Si + K system (two neutral atoms in free space), classical trajectories on the repulsive branch of the lowest potential curve found, at the stated c.m. energy
functional: scalar-relativistic LDA
remark: not checked against measurements
momentum-transfer cross section (at 100 eV): 3.35 Å²
momentum-transfer cross section (at 300 eV): 1.80 Å²
momentum-transfer cross section (at 1000 eV): 0.776 Å²
momentum-transfer cross section (at 3000 eV): 0.332 Å²

rutile TiO2 with 1 Zr for Ti in 8 formula units, stress-free, space group C2/m, the ideal rutile cell's axes a ≤ b
functional: r2SCAN+rVV10
remark: not checked against measurements; from finite fields, so perhaps 2-3% low
optical permittivity along a: 5.92
optical permittivity along b: 5.92
optical permittivity along c: 7.10